Calculated properties

CuAuCs4As2 in C2/m by PET-MAD-S 1.6 (machine-learned potential) -> lowest Γ-point phonon frequency excluding acoustic modes (imaginary reported as negative) 37.11 cm⁻¹